{"compound": "Hf5TiN6", "space_group": "P-6m2", "system": "neutral Ti-on-Hf antisite (site 1 of 3), 48-atom cell", "method": "r2SCAN", "DOS within ~0.4 eV of EF [states/eV per atom]": 0.258}
{"compound": "NiPdSr₂As₄", "space_group": "Pm, No. 6", "system": "Cd_Pd, 1 of 4 replaced", "method": "r2SCAN", "remark": "doubtful: the average over energy may be far from the value at the Fermi level itself, and can even change the other way", "DOS within ~0.4 eV of EF [states/eV per atom]": 0.398}
{"compound": "La₂PTe", "space_group": "R3̄m, No. 166", "system": "I_Te, 1 of 7 replaced", "method": "HSE06", "DOS within ~0.4 eV of EF [states/eV per atom]": 0.348}
{"compound": "HfSTe", "space_group": "P3̄m1, No. 164", "method": "LDA", "remark": "doubtful", "DOS within ~0.4 eV of EF [states/eV per atom]": 0.282}
{"compound": "Sn₃Pd₁₂Ti", "space_group": "P4/mmm, No. 123", "system": "Sb_Sn (site 2 of 2), 1 of 6 replaced", "method": "SOGGA", "DOS within ~0.4 eV of EF [states/eV per atom]": 0.328}
{"compound": "vanadium dioxide", "space_group": "I4/m, No. 87", "method": "LDA", "DOS within ~0.4 eV of EF [states/eV per atom]": 0.516, "spin polarization near EF [%]": 80.85, "largest single-site spin moment (m_max) [μ_B]": 0.982}
{"compound": "AlZn₅Ag₂", "space_group": "I4/mmm, No. 139", "system": "v_Ag⁰, 32-atom supercell", "method": "r2SCAN+SOC", "DOS within ~0.4 eV of EF [states/eV per atom]": 0.279}
{"compound": "Bi₂NiZr₄", "space_group": "I4/mcm, No. 140", "method": "LDA", "DOS within ~0.4 eV of EF [states/eV per atom]": 1.035}
{"compound": "Pt₄La₂GeSi₃", "space_group": "P4̄m2, No. 115", "system": "Pt_Si⁰ (5-fold site), 30-atom supercell", "method": "PBEsol", "DOS within ~0.4 eV of EF [states/eV per atom]": 0.484}
{"compound": "TiZrSe₃Te", "space_group": "P3m1, No. 156", "method": "LDA", "remark": "doubtful", "DOS within ~0.4 eV of EF [states/eV per atom]": 0.323}
{"compound": "Cu₃Mg₂Ge", "space_group": "R3̄m, No. 166", "system": "Al_Ge, 1 of 4 replaced", "method": "vdW-DF-cx", "DOS within ~0.4 eV of EF [states/eV per atom]": 0.251}
{"compound": "rutile-type iridium oxide", "system": "v_Ir⁰, 24-atom supercell", "method": "LDA", "DOS within ~0.4 eV of EF [states/eV per atom]": 0.554}
{"compound": "NbRu2RhAl2", "space_group": "P4mm", "method": "r2SCAN", "DOS within ~0.4 eV of EF [states/eV per atom]": 0.453}
{"compound": "Ti₆BP₂", "space_group": "P6̄2m, No. 189", "method": "LDA", "DOS within ~0.4 eV of EF [states/eV per atom]": 0.511}
{"compound": "Al₆CuRu₅", "space_group": "Immm, No. 71", "method": "r2SCAN", "DOS within ~0.4 eV of EF [states/eV per atom]": 0.491}
{"compound": "Cu₁₂Sr", "space_group": "C2/m, No. 12", "system": "v_Cu⁰ (10-fold site), 26-atom supercell", "method": "r2SCAN", "DOS within ~0.4 eV of EF [states/eV per atom]": 0.315}
{"compound": "RhMnBaP₂", "space_group": "I4̄m2, No. 119", "system": "Fe_Mn, 1 of 5 replaced", "method": "HSE06", "DOS within ~0.4 eV of EF [states/eV per atom]": 0.306}
{"compound": "W₂Ta₂S₇Te", "space_group": "P3m1, No. 156", "system": "Nb_W (next to 3 S and 3 Te), 1 of 8 replaced", "method": "rVV10", "DOS within ~0.4 eV of EF [states/eV per atom]": 0.499}
{"compound": "Ir₄Cu₃CaO₁₂", "space_group": "Im3̄, No. 204", "system": "Ga_Cu, 1 of 6 replaced", "method": "r2SCAN", "DOS within ~0.4 eV of EF [states/eV per atom]": 0.528}
{"compound": "Ga₄N₂PAs", "space_group": "Pm, No. 6", "system": "Ga_As⁰, 32-atom supercell", "method": "PBEsol", "DOS within ~0.4 eV of EF [states/eV per atom]": 0.115}
{"compound": "Zr₂PS₂", "space_group": "R3̄m, No. 166", "system": "Cl_S, 1 of 14 replaced", "method": "HSE06+D3(BJ)", "DOS within ~0.4 eV of EF [states/eV per atom]": 0.270}
{"compound": "Cr₂NbSe₆", "system": "v_Se⁰ (next to 2 Cr and 1 Nb) in a sheet, 27-atom supercell", "method": "WC", "DOS within ~0.4 eV of EF [states/eV per atom]": 0.498, "spin polarization near EF [%]": 21.34, "largest single-site spin moment (m_max) [μ_B]": 2.477}
{"compound": "AgNi₃Ca₂Sb₄", "space_group": "P4̄m2, No. 115", "system": "v_Sb⁰ (site 2 of 3), 30-atom supercell", "method": "PBEsol", "DOS within ~0.4 eV of EF [states/eV per atom]": 0.525}
{"compound": "Rh₄Cr₃", "space_group": "C2/m, No. 12", "system": "Mn_Cr (next to 5 Cr and 7 Rh), dopant: Mn, 16.7%", "method": "PBEsol", "remark": "doubtful", "DOS within ~0.4 eV of EF [states/eV per atom]": 1.182, "spin polarization near EF [%]": -2.45, "total spin moment ms of the cell [μ_B]": 0.854, "largest single-site spin moment (m_max) [μ_B]": 2.152}